Computed values

reaction Ru(EtCp)(dmpd)* + O* → Ru(cyclo[C(CH2CH3)CCHCHCH])(dmpd)* + OH* on Ru(10-15), dmpd: 2,4-dimethylpentadienyl by optB88-vdW//rev-vdW-DF2 (remark: this method puts whole depositions too far uphill) => reaction energy relative to isolated adsorbed species, without coadsorbate interactions -0.98 eV